* Ga3Al2N4P (Cm): SevenNet-0 (machine-learned potential) compression modulus 128 GPa
* BaCaO2 (P4/mmm): rigid-ion Morse (force field) compression modulus 71 GPa